With r2SCAN+rVV10, we obtain for a wurtzite Al0.67Sc0.33N(0001) film sandwiched between Ti-terminated TiN(111) electrodes under short-circuit conditions (8 cation planes thick, ordered alloy with zigzag chains of the rarer cation, rock-salt TiN strained to fit the film, abrupt single-domain model, polarized from bottom to top, with one added H atom in the layer of cation plane 5 from the bottom, one per 55 Å², neutral cell, planes counted from the interface that the polarization points away from) (remark: not checked against measurements; the electrode is strained by up to 5.6%) a DOS at the Fermi level in cation layer 1 of 0.047 per eV per cation, a DOS at the Fermi level in cation layer 2 of 0.0096 per eV per cation, a DOS at the Fermi level in cation layer 3 of 0.0013 per eV per cation, a DOS at the Fermi level in cation layer 4 of 0.00039 per eV per cation, a DOS at the Fermi level in cation layer 5 of 0.00021 per eV per cation and a DOS at the Fermi level in cation layer 6 of 0.00083 per eV per cation.